Relaxed structures from a DFT study of interstitial Ni in Al7BN8 (Cm)

They can include metastable forms and reference structures, such as a clean host or a free molecule. Learned potentials proposed many of the starting structures, and made any amorphous part.

A periodic cell (Al42B6N48Ni, charge +4), relaxed in r2SCAN with forces of up to 0.29 eV/Å left:
97
Lattice="9.7657 0 0.0055 4.8829 -9.1373 0.0027 -0.0177 0 -10.5579" pbc="T T T"
Al 4.972 -6.084 -10.501
N 12.869 -6.097 -10.455
Al 9.887 -3.045 -10.547
N 5.473 -7.649 -9.653
Al 7.345 -7.65 -9.697
N 10.364 -7.583 -9.659
Al 12.238 -7.647 -9.678
Al 7.377 -1.606 -9.696
Al 2.497 -1.48 -9.675
Al 2.46 -4.579 -9.648
N 10.352 -4.605 -9.627
N 5.466 -4.531 -9.619
Al 7.343 -4.533 -9.645
N 5.502 -1.534 -9.635
N 10.388 -1.508 -9.64
Al 9.745 -7.635 -7.962
N 12.854 -7.919 -7.889
Al 4.981 -7.669 -7.879
Al 4.967 -4.569 -7.852
Al 9.758 -4.493 -7.905
N 7.965 -1.887 -7.86
Al 9.88 -1.577 -7.888
Al 4.958 -1.532 -7.889
N 7.894 -7.741 -7.819
N 3.018 -4.596 -7.765
N 7.884 -4.51 -7.783
N 3.069 -1.349 -7.799
Al 7.469 -0.38 -7.098
N 10.504 -9.04 -6.957
N 5.488 -6.123 -7.016
Al 7.334 -6.13 -6.988
B 7.334 -3.134 -7.009
N 10.429 -3.074 -6.974
N 5.698 -3.033 -7.003
Al 2.493 -2.93 -6.953
N 0.836 -0.038 -7.031
B 2.457 -0.013 -7.012
N 10.665 -6.06 -6.949
B 12.13 -5.521 -6.829
Ni 11.703 -7.573 -6.251
N 12.716 -6.027 -5.484
N 7.841 -3.046 -5.398
N 2.955 -0.002 -5.438
Al 5.049 -9.117 -5.287
N 12.836 -9.059 -5.323
Al 4.909 -6.074 -5.293
N 7.968 -6.101 -5.254
Al 9.735 -3.026 -5.263
Al 9.793 -6.02 -5.174
N 3.109 -3.043 -5.235
Al 4.989 -3.042 -5.245
Al 4.816 -0.022 -5.245
N 10.514 -7.609 -4.475
Al 7.34 -7.613 -4.379
N 5.459 -4.591 -4.354
N 5.473 -1.483 -4.36
N 10.335 -1.518 -4.366
N 5.424 -7.574 -4.349
Al 7.339 -4.604 -4.345
Al 2.438 -4.452 -4.26
N 10.345 -4.515 -4.323
Al 2.467 -1.54 -4.344
Al 7.335 -1.521 -4.343
Al 12.378 -7.712 -4.085
N 8.012 -7.696 -2.671
Al 9.847 -7.632 -2.562
Al 4.935 -4.538 -2.566
Al 4.936 -1.539 -2.569
Al 9.844 -1.502 -2.567
Al 5.034 -7.604 -2.516
N 7.891 -4.692 -2.497
Al 9.813 -4.571 -2.539
N 3.034 -4.466 -2.485
N 3.023 -1.709 -2.518
N 7.928 -1.376 -2.54
N 12.875 -7.729 -2.374
N 5.745 -0.003 -1.757
N 10.426 -6.105 -1.735
N 5.724 -6.041 -1.701
B 2.447 -3.036 -1.708
N 5.542 -3.034 -1.712
Al 7.374 -3.019 -1.706
N 10.587 -3.047 -1.735
N 0.692 -0.005 -1.716
Al 2.529 -0.05 -1.73
B 7.355 -0.036 -1.668
Al 12.266 -6.074 -1.628
B 7.265 -5.858 -1.599
N 7.851 -6.065 -0.141
N 2.98 -3.049 -0.113
N 7.874 -0.053 -0.131
N 8.039 -9.134 0.005
Al 9.755 -6.089 -0.022
N 8.032 -3.079 -0.001
Al 4.875 -3.042 0.001
Al 0.013 -0.019 -0.013
Al 5.019 -0.003 -0.006

A periodic cell (Al42B6N48Ni, charge +4), relaxed in r2SCAN with forces of up to 0.16 eV/Å left:
97
Lattice="9.7657 0 0.0055 4.8829 -9.1373 0.0027 -0.0177 0 -10.5579" pbc="T T T"
Al 9.846 -9.116 -10.543
Al 4.963 -6.114 -10.546
N 12.85 -6.085 -10.533
N 3.086 -0.007 -10.537
N 8.085 -3.045 -10.429
Al 7.255 -4.61 -9.71
Al 7.255 -1.482 -9.71
N 5.464 -7.665 -9.631
Al 7.345 -7.662 -9.644
N 10.346 -7.565 -9.627
Al 12.227 -7.568 -9.642
Al 2.53 -4.601 -9.64
N 5.414 -4.543 -9.638
N 10.3 -4.53 -9.585
N 10.298 -1.562 -9.584
Al 2.53 -1.491 -9.639
N 5.415 -1.548 -9.636
Ni 9.085 -3.046 -8.744
Al 9.834 -7.696 -7.856
Al 4.952 -7.531 -7.86
N 7.975 -4.373 -7.862
N 7.976 -1.72 -7.861
N 7.937 -7.74 -7.793
N 12.82 -7.491 -7.792
N 2.975 -4.698 -7.795
Al 4.915 -4.563 -7.848
Al 4.916 -1.529 -7.846
N 2.976 -1.396 -7.796
Al 10.083 -4.784 -7.737
Al 10.082 -1.306 -7.737
N 10.336 -3.045 -7.089
Al 12.285 -9.1 -6.96
Al 7.403 -6.129 -6.964
N 5.574 -6.034 -7.002
Al 2.514 -3.046 -6.998
N 5.693 -3.045 -7.005
N 5.575 -0.055 -7.001
N 5.757 -8.975 -6.935
B 7.371 -9.038 -6.928
N 10.64 -6.25 -6.933
B 12.256 -6.19 -6.928
B 7.263 -3.046 -6.902
N 7.894 -9.112 -5.403
N 12.777 -6.118 -5.402
N 7.835 -3.046 -5.417
Al 4.907 -6.083 -5.26
N 8.021 -6.078 -5.254
N 3.105 -3.047 -5.284
Al 9.718 -3.046 -5.272
Al 4.906 -0.009 -5.258
N 8.022 -0.013 -5.254
Al 5.004 -9.084 -5.21
Al 9.886 -6.143 -5.209
Al 4.991 -3.045 -5.238
Al 2.505 -4.552 -4.393
Al 7.356 -4.599 -4.358
N 10.382 -4.553 -4.42
Al 2.504 -1.542 -4.394
Al 7.356 -1.493 -4.358
N 10.381 -1.538 -4.421
N 10.392 -7.659 -4.323
Al 12.268 -7.654 -4.341
N 5.509 -7.567 -4.324
Al 7.386 -7.575 -4.343
N 5.49 -4.582 -4.348
N 5.491 -1.51 -4.346
Al 4.951 -7.625 -2.559
Al 9.834 -7.605 -2.558
Al 4.971 -4.56 -2.572
Al 9.822 -4.602 -2.647
Al 4.969 -1.531 -2.571
Al 9.823 -1.489 -2.647
N 12.797 -7.748 -2.501
N 7.916 -7.484 -2.503
N 7.918 -4.689 -2.511
N 3.051 -4.432 -2.546
N 3.048 -1.662 -2.546
N 7.918 -1.405 -2.509
B 2.481 -3.048 -1.873
N 10.62 -3.045 -1.915
N 10.58 -9.131 -1.721
B 12.196 -9.105 -1.719
N 5.697 -6.096 -1.724
B 7.314 -6.128 -1.722
N 10.414 -6.062 -1.706
Al 12.256 -6.081 -1.712
N 5.565 -3.046 -1.677
Al 7.405 -3.048 -1.719
N 0.647 -0.03 -1.711
Al 2.49 -0.012 -1.717
Al 10.19 -3.046 -0.197
N 12.716 -9.122 -0.116
N 7.833 -6.109 -0.119
N 2.89 -3.046 -0.122
Al 14.593 -9.127 -0.012
Al 9.71 -6.102 -0.014
Al 4.819 -3.045 -0.011

A periodic cell (Al42B6N48Ni, charge -2), relaxed in r2SCAN with forces of up to 0.21 eV/Å left:
97
Lattice="9.7657 0 0.0055 4.8829 -9.1373 0.0027 -0.0177 0 -10.5579" pbc="T T T"
Al 9.883 -9.114 -10.536
Al 5 -6.113 -10.538
N 12.906 -6.056 -10.537
Al 4.813 -3.045 -10.459
N 8.062 -3.045 -10.542
N 3.14 -0.033 -10.54
N 5.522 -4.587 -9.655
Al 7.376 -4.635 -9.748
N 10.487 -4.584 -9.707
N 5.521 -1.501 -9.655
Al 7.374 -1.457 -9.748
N 10.487 -1.505 -9.706
N 5.489 -7.653 -9.633
Al 7.378 -7.681 -9.638
N 10.373 -7.575 -9.629
Al 12.262 -7.545 -9.637
Al 2.605 -4.469 -9.616
Al 2.605 -1.622 -9.616
N 8.148 -4.92 -8.097
N 8.147 -1.172 -8.096
Ni 8.007 -3.046 -8.034
Al 9.805 -7.663 -7.851
Al 4.924 -7.562 -7.854
Al 9.988 -4.661 -7.926
Al 4.83 -4.487 -7.899
Al 4.83 -1.604 -7.898
Al 9.988 -1.429 -7.924
N 7.901 -7.771 -7.785
N 12.786 -7.458 -7.782
N 2.945 -4.865 -7.703
N 2.947 -1.224 -7.7
Al 2.56 -3.045 -7.151
N 5.704 -9.051 -6.987
B 7.327 -9.072 -6.983
Al 12.246 -9.082 -7.021
N 10.589 -6.175 -6.983
B 12.21 -6.157 -6.981
Al 7.363 -6.146 -7.025
N 5.517 -6.022 -7.013
N 10.417 -3.045 -7.045
N 5.517 -0.067 -7.014
N 5.619 -3.047 -6.806
B 7.05 -3.046 -6.512
N 7.854 -9.104 -5.36
N 12.736 -6.124 -5.358
Al 4.965 -9.118 -5.278
Al 4.856 -6.076 -5.29
N 7.965 -6.081 -5.262
Al 9.847 -6.11 -5.275
N 3.046 -3.046 -5.297
Al 9.749 -3.045 -5.328
Al 4.858 -0.015 -5.29
N 7.966 -0.01 -5.262
N 7.794 -3.045 -5.213
Al 4.872 -3.046 -5.122
N 5.472 -7.581 -4.364
Al 7.352 -7.588 -4.365
N 10.355 -7.646 -4.363
Al 12.235 -7.641 -4.363
Al 2.447 -4.557 -4.421
N 10.328 -4.552 -4.394
Al 2.447 -1.535 -4.421
N 10.329 -1.537 -4.393
N 5.456 -4.601 -4.308
Al 7.324 -4.647 -4.29
N 5.456 -1.49 -4.308
Al 7.324 -1.444 -4.29
Al 4.938 -7.622 -2.589
Al 9.823 -7.605 -2.587
Al 9.824 -4.584 -2.603
N 3.015 -4.457 -2.598
N 3.015 -1.634 -2.598
Al 9.825 -1.506 -2.602
N 12.789 -7.727 -2.536
N 7.908 -7.503 -2.538
N 7.91 -4.714 -2.502
Al 4.924 -4.559 -2.534
Al 4.924 -1.531 -2.533
N 7.912 -1.379 -2.502
B 2.455 -3.047 -1.815
N 10.565 -3.045 -1.811
N 5.543 -9.135 -1.742
N 10.581 -9.118 -1.736
B 12.236 -9.091 -1.717
N 5.698 -6.108 -1.739
B 7.354 -6.137 -1.721
N 10.425 -6.092 -1.74
Al 12.265 -6.068 -1.701
N 5.537 -3.045 -1.672
Al 7.379 -3.046 -1.691
Al 2.5 -0.025 -1.704
N 2.982 -3.045 -0.357
N 12.769 -9.073 -0.203
N 7.887 -6.156 -0.206
Al 9.797 -6.073 -0.001
Al 9.982 -3.044 -0.012
Al 0.03 -0.018 -0.007

A periodic cell (Al42B6N48Ni, charge +1, atomic moments summing to 0.9 μB), relaxed in r2SCAN with forces of up to 0.18 eV/Å left:
97
Lattice="9.7657 0 0.0055 4.8829 -9.1373 0.0027 -0.0177 0 -10.5579" pbc="T T T"
N 3.1 -0.05 -10.55
Al 5 -6.13 -10.537
N 12.902 -6.134 -10.535
Al 4.862 -3.061 -10.544
N 7.988 -3.094 -10.485
Al 9.874 -3.078 -10.533
Al 4.972 -0.021 -10.531
Al 9.721 -0.022 -10.545
Al 7.36 -7.697 -9.669
Al 7.369 -4.676 -9.739
Al 2.541 -4.62 -9.688
N 10.461 -4.626 -9.734
Al 2.441 -1.531 -9.657
N 5.482 -7.669 -9.63
N 10.333 -7.607 -9.626
Al 12.219 -7.598 -9.635
N 5.49 -4.568 -9.622
N 5.454 -1.565 -9.612
Al 7.324 -1.585 -9.624
N 10.316 -1.528 -9.618
N 8.18 -5.201 -8.183
Al 9.995 -4.759 -7.99
Al 4.913 -7.654 -7.869
Al 9.78 -7.655 -7.857
Al 4.849 -1.489 -7.863
N 7.871 -7.98 -7.808
N 12.792 -7.504 -7.793
N 3.028 -4.721 -7.799
Al 4.956 -4.596 -7.846
Al 9.787 -1.58 -7.842
N 2.953 -1.49 -7.797
N 7.836 -1.609 -7.727
Al 7.321 -6.4 -7.074
N 10.651 -6.179 -6.996
N 5.516 -6.135 -6.999
B 12.23 -6.148 -6.978
N 10.31 -3.154 -7.016
Al 2.435 -3.115 -6.981
N 5.645 -2.975 -6.956
N 0.762 -0.059 -7.008
B 2.408 -0.105 -7.024
N 5.495 -0.018 -6.979
Al 12.21 -9.067 -6.937
B 7.11 -2.598 -6.793
Ni 8.123 -4.252 -6.601
N 12.74 -6.101 -5.375
N 2.942 -0.023 -5.399
Al 4.858 -6.105 -5.272
Al 9.899 -6.091 -5.271
N 7.978 -6.036 -5.331
N 3.063 -3.058 -5.25
N 7.798 -2.924 -5.285
Al 4.834 -0.003 -5.264
N 12.859 -9.119 -5.218
Al 4.924 -3.034 -5.196
Al 9.785 -3.031 -5.226
Al 0.092 -0.002 -5.249
N 5.483 -7.592 -4.359
Al 7.355 -7.595 -4.382
N 10.341 -7.639 -4.357
Al 12.228 -7.629 -4.334
Al 2.471 -4.557 -4.345
N 5.448 -4.593 -4.346
Al 7.3 -4.604 -4.275
N 10.354 -4.552 -4.345
Al 2.464 -1.556 -4.349
N 5.448 -1.49 -4.32
N 10.354 -1.536 -4.335
Al 7.32 -1.409 -4.256
Al 4.931 -7.643 -2.576
Al 9.814 -7.623 -2.578
N 7.897 -7.518 -2.563
Al 4.921 -4.575 -2.552
Al 9.826 -4.599 -2.565
Al 9.821 -1.522 -2.553
N 12.781 -7.764 -2.502
N 7.909 -4.703 -2.512
N 3.015 -4.461 -2.511
N 3.009 -1.675 -2.518
Al 4.916 -1.547 -2.542
N 7.903 -1.399 -2.461
B 7.322 -6.157 -1.738
N 5.685 -6.113 -1.747
N 10.414 -6.119 -1.728
Al 12.25 -6.116 -1.69
B 2.439 -3.061 -1.717
N 5.534 -3.063 -1.702
Al 7.372 -3.063 -1.669
N 10.569 -3.057 -1.733
N 0.638 -0.01 -1.706
Al 2.477 -0.023 -1.713
N 5.684 -0.013 -1.722
B 7.316 -0.016 -1.685
N 7.847 -6.179 -0.233
N 2.991 -3.057 -0.134
N 7.837 -0.027 -0.086
Al 9.747 -6.122 -0.018

A periodic cell (Al42B6N48Ni, charge +4), relaxed in HSE06:
97
Lattice="9.7657 0 0.0055 4.8829 -9.1373 0.0027 -0.0177 0 -10.5579" pbc="T T T"
Al 9.862 -9.126 -10.522
Al 5.032 -6.093 -10.548
Al 9.863 -3.06 -10.522
Al 4.837 -3.038 -10.541
N 7.993 -3.039 -10.519
N 3.109 -0.01 -10.521
Al 9.72 -0.011 -10.539
N 8.081 -6.093 -10.292
Al 7.338 -7.697 -9.639
N 5.484 -7.646 -9.619
Al 12.306 -7.566 -9.643
N 10.393 -7.529 -9.617
N 10.393 -4.656 -9.615
Al 2.54 -4.619 -9.648
N 5.483 -4.54 -9.62
Al 7.338 -4.489 -9.638
Al 2.447 -1.501 -9.637
N 5.447 -1.536 -9.603
Al 7.33 -1.549 -9.635
N 10.33 -1.512 -9.6
Ni 9.179 -6.092 -8.781
N 8.173 -7.434 -7.973
N 8.17 -4.75 -7.971
Al 4.971 -7.604 -7.836
N 12.802 -7.489 -7.776
N 3.036 -4.697 -7.781
Al 4.971 -4.583 -7.837
Al 4.921 -1.533 -7.841
Al 9.803 -1.515 -7.839
Al 10.021 -7.792 -7.748
Al 10.02 -4.393 -7.747
N 7.879 -1.653 -7.728
N 2.997 -1.395 -7.73
N 10.601 -6.093 -7.053
N 5.551 -6.093 -6.982
B 12.261 -6.092 -6.991
N 5.732 -3.017 -6.962
N 0.85 -0.032 -6.964
Al 12.3 -9.115 -6.918
Al 7.373 -6.093 -6.949
Al 2.533 -3.071 -6.923
N 10.468 -2.931 -6.91
N 5.586 -0.117 -6.914
B 7.193 -2.641 -6.759
B 2.31 -0.409 -6.761
N 12.712 -6.093 -5.413
N 7.823 -2.968 -5.407
N 2.94 -0.082 -5.408
Al 4.854 -6.094 -5.268
N 8 -6.093 -5.253
Al 9.867 -6.093 -5.268
N 12.895 -9.134 -5.209
N 3.13 -3.052 -5.214
Al 4.983 -3.046 -5.19
Al 9.74 -2.987 -5.233
Al 4.857 -0.061 -5.237
Al 0.1 -0.003 -5.193
N 10.342 -7.661 -4.409
N 5.479 -7.586 -4.354
Al 7.338 -7.607 -4.43
Al 12.234 -7.641 -4.358
N 5.479 -4.601 -4.354
Al 7.338 -4.579 -4.429
Al 2.468 -4.545 -4.363
N 10.342 -4.524 -4.408
Al 2.461 -1.613 -4.275
N 5.475 -1.511 -4.292
N 10.357 -1.537 -4.289
Al 7.344 -1.436 -4.272
Al 4.929 -7.661 -2.583
Al 9.831 -7.626 -2.642
N 7.884 -7.447 -2.567
N 7.884 -4.74 -2.565
Al 9.831 -4.559 -2.642
Al 4.93 -4.526 -2.583
N 12.792 -7.763 -2.517
N 3.028 -4.423 -2.522
N 3.015 -1.657 -2.469
Al 4.931 -1.537 -2.521
Al 9.814 -1.512 -2.519
N 7.899 -1.393 -2.467
B 7.219 -6.094 -2.195
N 10.478 -6.093 -1.89
N 5.757 -6.093 -1.786
N 5.529 -9.132 -1.683
Al 7.356 -9.135 -1.683
N 10.565 -9.112 -1.715
B 12.203 -9.132 -1.697
Al 12.316 -6.093 -1.749
B 2.437 -3.052 -1.703
N 5.529 -3.053 -1.683
Al 7.356 -3.051 -1.684
N 10.565 -3.072 -1.715
Al 9.922 -6.093 -0.242
N 12.714 -9.132 -0.093
N 2.95 -3.054 -0.097
N 12.934 -6.092 -0.008

A periodic cell (Al42B6N48Ni, charge +3, net moment 1 μB), relaxed in HSE06 with forces of up to 0.18 eV/Å left:
97
Lattice="9.7657 0 0.0055 4.8829 -9.1373 0.0027 -0.0177 0 -10.5579" pbc="T T T"
Al 4.996 -0.027 -10.553
N 12.892 -6.11 -10.54
N 7.983 -3.08 -10.466
Al 9.864 -3.069 -10.519
Al 7.361 -7.729 -9.7
Al 12.253 -7.596 -9.663
Al 2.457 -4.629 -9.683
N 5.474 -4.563 -9.656
Al 7.344 -4.63 -9.693
Al 2.455 -1.533 -9.671
N 5.484 -7.658 -9.643
N 10.375 -7.621 -9.646
N 10.343 -4.632 -9.642
N 5.461 -1.577 -9.637
Al 7.332 -1.562 -9.646
N 10.337 -1.517 -9.625
Al 4.862 -4.612 -7.95
N 7.957 -8.01 -7.869
Al 9.875 -7.685 -7.887
Al 4.952 -7.632 -7.885
N 7.972 -4.942 -7.903
Al 9.871 -4.645 -7.862
Al 4.876 -1.475 -7.899
Al 9.84 -1.545 -7.852
N 12.82 -7.453 -7.787
N 3.005 -4.723 -7.805
N 7.886 -1.576 -7.755
N 2.988 -1.48 -7.799
Al 7.449 -6.534 -7.046
N 10.603 -6.151 -7.01
N 5.603 -6.051 -6.984
B 12.216 -6.117 -6.998
Al 2.445 -3.097 -6.987
N 10.365 -3.094 -7.013
N 5.732 -2.965 -6.98
B 2.45 -0.12 -7.03
N 0.811 -0.014 -7.016
N 5.543 -0.032 -6.983
Al 12.252 -9.035 -6.94
B 7.207 -2.479 -6.818
Ni 6.803 -4.538 -6.308
N 7.829 -2.983 -5.48
N 12.723 -6.096 -5.397
N 2.958 -0.029 -5.414
Al 4.83 -6.137 -5.262
N 7.971 -6.088 -5.299
Al 9.904 -6.111 -5.268
N 3.083 -3.074 -5.258
Al 9.764 -3.039 -5.292
Al 0.112 -0.016 -5.255
Al 4.854 -0.002 -5.273
Al 4.918 -2.989 -5.2
N 7.997 -0.001 -5.229
N 5.604 -4.583 -4.471
N 5.481 -7.6 -4.362
N 10.349 -7.644 -4.356
Al 2.437 -4.556 -4.36
N 10.294 -4.55 -4.353
Al 2.461 -1.572 -4.357
N 10.346 -1.564 -4.355
Al 7.353 -7.631 -4.346
Al 12.235 -7.65 -4.332
N 5.472 -1.488 -4.332
Al 7.337 -1.433 -4.274
Al 7.476 -4.694 -4.133
Al 4.941 -7.656 -2.574
Al 9.838 -7.622 -2.568
Al 4.954 -4.579 -2.586
N 3.047 -4.482 -2.561
Al 4.933 -1.545 -2.552
Al 9.835 -1.533 -2.563
N 12.794 -7.782 -2.506
N 7.915 -7.501 -2.526
Al 9.88 -4.593 -2.528
N 3.02 -1.689 -2.526
N 7.919 -1.422 -2.482
N 7.961 -4.718 -2.401
N 5.716 -6.107 -1.765
B 7.341 -6.155 -1.688
N 10.442 -6.119 -1.712
Al 12.277 -6.124 -1.706
N 5.544 -3.074 -1.733
N 10.598 -3.057 -1.718
B 2.446 -3.035 -1.713
N 0.658 -0.019 -1.72
Al 2.492 -0.034 -1.719
N 5.711 -0.02 -1.737
B 7.329 -0.009 -1.7
Al 7.381 -3.047 -1.643
N 7.856 -6.17 -0.148
N 2.966 -3.078 -0.145
N 7.853 -0.024 -0.114
Al 5.011 -6.12 -0.006
Al 9.762 -6.134 -0.009
Al 4.862 -3.066 -0.022
N 3.14 -0.064 -0.009
Al 9.75 -0.026 -0.005

A periodic cell (Al42B6N48Ni, charge +2, net moment 2 μB), relaxed in HSE06:
97
Lattice="9.7657 0 0.0055 4.8829 -9.1373 0.0027 -0.0177 0 -10.5579" pbc="T T T"
Al 9.897 -9.127 -10.536
Al 5.014 -6.122 -10.539
Al 4.891 -3.056 -10.548
N 8.018 -3.056 -10.46
Al 9.938 -3.056 -10.55
Al 7.355 -4.676 -9.766
Al 7.355 -1.437 -9.766
Al 2.545 -4.598 -9.701
N 10.45 -4.617 -9.699
Al 2.545 -1.515 -9.701
N 10.45 -1.494 -9.699
N 5.51 -7.654 -9.621
Al 7.393 -7.688 -9.641
N 10.392 -7.594 -9.618
Al 12.276 -7.563 -9.639
N 5.493 -4.559 -9.612
N 5.493 -1.552 -9.612
N 8.113 -4.87 -8.038
Ni 8.257 -3.056 -7.968
N 8.115 -1.243 -8.038
Al 4.969 -7.58 -7.851
Al 10.042 -4.748 -7.925
Al 4.911 -4.625 -7.855
Al 4.912 -1.488 -7.856
Al 10.044 -1.363 -7.925
N 7.945 -7.839 -7.778
Al 9.852 -7.669 -7.848
N 12.828 -7.413 -7.776
N 3.002 -4.679 -7.805
N 3.004 -1.44 -7.807
N 10.274 -3.056 -7.066
N 5.769 -9.072 -6.972
B 7.367 -9.11 -6.963
Al 12.292 -9.033 -6.982
Al 7.409 -6.217 -6.985
N 10.65 -6.175 -6.97
N 5.57 -6.074 -6.98
B 12.25 -6.137 -6.964
Al 2.446 -3.058 -7
N 5.57 -0.038 -6.98
N 5.626 -3.056 -6.873
B 6.932 -3.056 -6.382
N 12.758 -6.093 -5.394
N 2.992 -0.019 -5.4
Al 4.881 -6.102 -5.264
N 8.005 -6.099 -5.25
N 3.021 -3.056 -5.255
N 7.777 -3.057 -5.265
Al 9.752 -3.055 -5.269
Al 4.882 -0.011 -5.263
N 8.004 -0.013 -5.251
Al 5 -9.13 -5.247
Al 9.884 -6.118 -5.245
Al 4.847 -3.056 -5.096
N 10.386 -7.655 -4.355
N 5.503 -7.594 -4.357
Al 7.382 -7.611 -4.362
Al 12.265 -7.638 -4.359
Al 2.455 -4.567 -4.353
N 10.339 -4.553 -4.37
N 10.339 -1.558 -4.37
Al 2.454 -1.545 -4.353
Al 7.335 -4.696 -4.256
N 5.466 -4.604 -4.32
N 5.466 -1.508 -4.32
Al 7.336 -1.416 -4.256
Al 4.962 -7.63 -2.583
Al 9.846 -7.618 -2.581
Al 9.847 -4.595 -2.57
Al 9.849 -1.516 -2.57
N 12.81 -7.751 -2.533
N 7.929 -7.501 -2.536
N 7.932 -4.717 -2.476
Al 4.947 -4.576 -2.534
N 3.033 -4.442 -2.526
N 3.032 -1.672 -2.526
Al 4.946 -1.535 -2.534
N 7.934 -1.398 -2.476
N 10.6 -3.055 -1.753
B 12.242 -9.101 -1.72
B 7.359 -6.15 -1.723
N 5.726 -6.11 -1.729
N 10.445 -6.11 -1.732
Al 12.279 -6.106 -1.71
B 2.47 -3.058 -1.743
N 5.565 -3.055 -1.697
Al 7.401 -3.057 -1.68
N 0.679 -0.001 -1.737
Al 2.513 -0.008 -1.715
N 5.726 0 -1.729
N 12.769 -9.083 -0.188
N 7.886 -6.168 -0.191
N 3.025 -3.057 -0.161
Al 4.91 -9.131 -0.024
Al 9.792 -6.118 -0.022
N 12.939 -6.101 0.007
N 3.174 -0.012 0.002

A periodic cell (Al42B6N48Ni, charge +1, net moment 1 μB), relaxed in HSE06 with forces of up to 0.13 eV/Å left:
97
Lattice="9.7657 0 0.0055 4.8829 -9.1373 0.0027 -0.0177 0 -10.5579" pbc="T T T"
N 3.162 -0.01 -10.551
Al 9.906 -9.131 -10.53
Al 5.023 -6.118 -10.533
N 12.927 -6.102 -10.546
Al 4.908 -3.056 -10.545
N 8.028 -3.056 -10.488
Al 9.935 -3.056 -10.545
Al 7.384 -4.67 -9.757
Al 7.384 -1.443 -9.756
Al 2.551 -4.598 -9.689
N 10.463 -4.615 -9.708
Al 2.551 -1.515 -9.689
N 10.463 -1.497 -9.708
N 5.508 -7.656 -9.62
Al 7.394 -7.684 -9.637
N 10.391 -7.593 -9.617
Al 12.277 -7.566 -9.634
N 5.508 -4.559 -9.611
N 5.508 -1.553 -9.611
N 8.122 -4.934 -8.069
N 8.124 -1.18 -8.068
Al 9.985 -4.734 -7.943
Ni 8.161 -3.057 -7.872
Al 9.987 -1.379 -7.942
N 7.939 -7.849 -7.775
Al 9.846 -7.657 -7.844
Al 4.962 -7.593 -7.847
N 12.821 -7.401 -7.773
N 3.021 -4.67 -7.804
Al 4.933 -4.613 -7.844
Al 4.933 -1.5 -7.844
N 3.021 -1.446 -7.805
N 10.271 -3.057 -7.066
N 5.767 -9.095 -6.981
B 7.363 -9.126 -6.975
Al 12.283 -9.035 -6.989
Al 7.4 -6.215 -6.992
N 10.649 -6.154 -6.978
N 5.56 -6.086 -6.976
B 12.246 -6.121 -6.974
Al 2.432 -3.057 -7
N 5.56 -0.026 -6.976
N 5.624 -3.055 -6.853
B 6.999 -3.056 -6.429
N 12.753 -6.09 -5.391
N 2.987 -0.023 -5.397
Al 4.877 -6.103 -5.264
N 8.001 -6.099 -5.251
Al 9.882 -6.111 -5.253
N 3.025 -3.056 -5.254
Al 9.735 -3.057 -5.276
Al 0.116 -0.002 -5.259
Al 4.877 -0.009 -5.264
N 8.001 -0.013 -5.251
N 7.769 -3.057 -5.211
Al 4.86 -3.056 -5.111
N 5.499 -7.6 -4.359
Al 7.379 -7.611 -4.368
N 10.382 -7.65 -4.357
Al 12.261 -7.639 -4.366
Al 2.456 -4.562 -4.354
N 10.34 -4.551 -4.368
Al 2.455 -1.551 -4.354
N 10.34 -1.561 -4.369
Al 7.332 -4.688 -4.26
N 5.459 -4.609 -4.316
N 5.459 -1.502 -4.316
Al 7.332 -1.424 -4.26
Al 4.962 -7.633 -2.584
Al 9.845 -7.617 -2.581
Al 9.847 -4.595 -2.571
Al 9.848 -1.517 -2.571
N 12.81 -7.743 -2.539
N 7.928 -7.507 -2.541
N 7.931 -4.725 -2.479
Al 4.946 -4.577 -2.534
N 3.033 -4.441 -2.522
N 3.032 -1.67 -2.522
Al 4.946 -1.535 -2.534
N 7.932 -1.387 -2.479
N 10.604 -3.056 -1.751
B 12.245 -9.1 -1.719
N 5.723 -6.112 -1.73
B 7.362 -6.149 -1.722
N 10.446 -6.11 -1.731
Al 12.281 -6.103 -1.704
B 2.472 -3.057 -1.735
N 5.569 -3.056 -1.703
Al 7.407 -3.056 -1.685
N 0.68 -0.001 -1.737
Al 2.515 -0.009 -1.709
N 5.723 0.001 -1.73
N 12.769 -9.079 -0.199
N 7.886 -6.171 -0.202
N 3.038 -3.056 -0.156
Al 4.911 -9.136 -0.02
Al 9.793 -6.114 -0.018
